tetragonal intermetallic Sc₃Zr (P4/mmm) / DFT-LDA / B0: 68 GPa
monoclinic iron oxide Fe₂O₅ (C2/m) / DFT (PBEsol) (remark: not the ground state) / B0: 84 GPa
monoclinic Fr₂Ga₂Sb₂O (C2/m) / DFT (PBEsol) / B0: 25 GPa
hexagonal BaCaCO₃F₂ (P6₃/mmc) / DFT (PBEsol) / B0: 62 GPa